Simulation summary

copper gallium disulfide in P4/mmm / PBE+D3(BJ) / cell parameter a: 3.545 Å / c-axis lattice parameter: 4.939 Å / crystal density: 5.281 g/cm^3 / mean distance to the closest neighbouring atom: 2.469 Å / smallest first-neighbour distance of copper: 2.469 Å / largest Cu–ligand distance in the first coordination shell: 2.507 Å; vs experimental value: CuGaS2 (chalcopyrite, I-42d): density 4.38 g/cm³ (298 K)
Ni$_{3}$Pd in Cmmm, P = 4 GPa / GGA-PBE / cell parameter a: 2.645 Å / cell parameter along the b axis: 4.323 Å / c-axis lattice parameter: 8.457 Å / crystal density: 9.703 g/cm^3 / mean distance to the closest neighbouring atom: 2.431 Å / smallest first-neighbour distance of nickel: 2.396 Å
CuFePt$_{2}$F$_{12}$ in P$\bar{1}$, uniaxial strain ∥ [100]: -2.25% / GGA-PBEsol / cell parameter a: 4.953 Å / cell parameter along the b axis: 5.447 Å / c-axis lattice parameter: 8.759 Å / crystal density: 6.083 g/cm^3 / mean distance to the closest neighbouring atom: 1.955 Å / mean strain normal to the load axis: 0.399 %
TiPdSi$_{2}$ in P2$_{1}$/m / GGA-PBEsol / cell parameter a: 4.869 Å / cell parameter along the b axis: 3.522 Å / c-axis lattice parameter: 6.860 Å / crystal density: 5.952 g/cm^3 / mean distance to the closest neighbouring atom: 2.420 Å / β (conventional cell): 93.32 deg